Computed values

rev-vdW-DF2 run on the reaction O2* → 2 O* on Ru(0001) precovered with 2.9 tmm per nm², 1.02 nm² cell, tmm: trimethylenemethane (remark: this method missed its lab check on clean surfaces' barriers; an adsorbed state may be short-lived; no saddle, as the path falls straight to the products; the top lies below the separated reactants or products) finished: energy of the proposed path's top above the adsorbed reactant = -0.09 eV
r2SCAN+rVV10//rev-vdW-DF2 run on the reaction Mo((CH3)3CN)2(N(CH3)2)2* → Mo((CH3)3CN)2(N(CH3)2)* + N(CH3)2* on Mo(110) precovered with 1.1 (CH3)3CN per nm², 1.75 nm² cell (remark: the same calculation in rev-vdW-DF2 missed its lab check on clean surfaces' barriers; an adsorbed state may be short-lived; the barrier may be far too high, as the top wasn't joined to the reactant; no saddle, as the path falls straight to the products) finished: energy of the proposed path's top above the adsorbed reactant = 0.44 eV